Calculated properties

1. Bi₃SbO₄Br₄, 2D sheet: DFT-r2SCAN (remark: doubtful: the cell and its end members may not have kept one structure) ΔE_mix vs. isostructural 2D BiOBr and 2D SbOBr -7.772 meV/atom